First-principles data

- CaOBr [C2/m]: rVV10 E_f -2.25 eV per atom
- In2PbBi2 [C2/m]: LDA (remark: doubtful: it includes the strain energy of another functional's geometry) E_f 0.02 eV per atom
- KCdPO4 [I-4]: optB88-vdW E_f -2.05 eV per atom
- KNbS3 [Amm2]: HSE06 (remark: doubtful: it includes the strain energy of another functional's geometry) E_f -1.07 eV per atom
- ScBiAs2Se4Te2 [Cm]: rVV10 E_f -0.48 eV per atom
- Hf2SnS2Se4 [P3m1]: r²SCAN+D3(BJ) E_f -1.26 eV per atom
- Ba3SrTaNbO9 [P3m1]: SevenNet-0 (machine-learned potential) E_f -2.96 eV per atom
- half-Heusler YPdSb: PET-OMAD-S+D3(BJ) (machine-learned potential) E_f -1.17 eV per atom